BEEF-vdW predicts that orthorhombic TiMo3 (space group Cmmm) has a density of states within about 0.2 eV of the Fermi energy of 0.907 states/eV per atom and a ⟨v_F⟩ of 4.306 10⁵ m/s. PBEsol gives a (11-20) slab of trigonal ordered Sr0.5Ca0.5AuZn (space group P-3m1) (d_slab = 11.3 Å) a density of states within about 0.2 eV of the Fermi energy of 0.552 states/eV per atom. HSE06 predicts that a (110) slab of tetragonal Hf3Cu (space group P4/mmm) (d_slab = 6.6 Å) has a density of states within about 0.2 eV of the Fermi energy of 1.110 states/eV per atom. PBEsol gives a (110)-oriented film of ScAu (thickness of about 14 Å, with substitution of the outermost Sc by Ti) a density of states within about 0.2 eV of the Fermi energy of 1.163 states/eV per atom, a spin polarisation near the Fermi level of 42.18 % and a largest local magnetic moment (spin contribution) of 1.315 Bohr magnetons. MS1 predicts that Pt5Cu (space group C2/m) has a density of states within about 0.2 eV of the Fermi energy of 1.125 states/eV per atom. PBEsol predicts that a (100) film of CeCoGeH (about 10 Å thick) has a density of states within about 0.2 eV of the Fermi energy of 2.011 states/eV per atom. r²SCAN predicts that a (11-20) slab of trigonal NiCu5 (space group P-3m1) (d_slab = 6.3 Å) has a density of states within about 0.2 eV of the Fermi energy of 0.444 states/eV per atom, a spin polarisation near the Fermi level of -26.66 % and a largest local magnetic moment (spin contribution) of 0.873 Bohr magnetons. r²SCAN predicts that a (010)-oriented film of SrRuSi2 (thickness ≈ 8 Å, indices referred to the ordered cell, Fe substituted for the outermost Ru) has a density of states within about 0.2 eV of the Fermi energy of 0.394 states/eV per atom, a spin polarisation near the Fermi level of 1.77 % and a largest local magnetic moment (spin contribution) of 2.309 Bohr magnetons. r²SCAN predicts that a (001) slab of monoclinic Pt2Ag (space group P21/m) (d_slab = 8.3 Å) has a density of states within about 0.2 eV of the Fermi energy of 1.004 states/eV per atom. rVV10 gives rhombohedral NbS2 (space group R3m) a density of states within about 0.2 eV of the Fermi energy of 0.705 states/eV per atom. r²SCAN predicts that the (11-20) surface of VW3CN3 (space group P3m1) (4.3 Å film) has a density of states within about 0.2 eV of the Fermi energy of 0.794 states/eV per atom. optPBE-vdW gives a 2D sheet of monoclinic TaSnPt2Se8 (space group Pm) (number of layers: 2) a density of states within about 0.2 eV of the Fermi energy of 0.280 states/eV per atom. r²SCAN predicts that the (001) surface of NbPt8 (space group I4/mmm) (7.8 Å film) has a density of states within about 0.2 eV of the Fermi energy of 1.017 states/eV per atom. r²SCAN predicts that a 2D sheet of monoclinic HfZr2NbS8 (space group C2/m) (number of layers: 2) has a density of states within about 0.2 eV of the Fermi energy of 0.322 states/eV per atom. HSE06 predicts that a (110) slab of orthorhombic Y2CuO4 (space group Cmce) (d_slab = 4.9 Å) has a density of states within about 0.2 eV of the Fermi energy of 0.192 states/eV per atom. HSE06 predicts that a (100) slab of tetragonal CaTi2Ga4 (space group I4/mmm) (d_slab = 10.2 Å) has a density of states within about 0.2 eV of the Fermi energy of 0.498 states/eV per atom. HSE06 gives the (10-11) surface of Au6Cu7 (space group R-3m) (8.4 Å film) a density of states within about 0.2 eV of the Fermi energy of 0.249 states/eV per atom. r²SCAN gives tetragonal Hf5Fe4Pd (space group P4/mmm) (remark: doubtful) a density of states within about 0.2 eV of the Fermi energy of 0.348 states/eV per atom. HSE06 predicts that tetragonal BaIr4Si4 (space group I4/m) has a density of states within about 0.2 eV of the Fermi energy of 0.262 states/eV per atom. r2SCAN+SOC predicts that the (11-20) surface of La2Zr3Zn2 (space group R3m) (7.6 Å film) has a density of states within about 0.2 eV of the Fermi energy of 1.105 states/eV per atom. SOGGA predicts that a (010) slab of monoclinic Ca2Zn3Al (space group Cm) (d_slab = 8.9 Å) has a density of states within about 0.2 eV of the Fermi energy of 0.634 states/eV per atom. HSE03 predicts that the (10-10) surface of Ca2PdAl3 (space group P63/mmc) (4.8 Å film) has a density of states within about 0.2 eV of the Fermi energy of 0.774 states/eV per atom. vdW-DF gives a (10-10) slab of trigonal La2Ir (space group P-3m1) (d_slab = 14.6 Å) a density of states within about 0.2 eV of the Fermi energy of 1.054 states/eV per atom. WC gives a (110) slab of cubic TiPdNiSn (space group F-43m) (d_slab = 4.4 Å) a density of states within about 0.2 eV of the Fermi energy of 0.965 states/eV per atom.